Calculated properties

Ti₄N₄SO (Cm, monoclinic), +1.12% shear strain between [001] and [010] by GGA-PBE → harmonic average of the effective mass of holes over crystal directions 3.275 m_e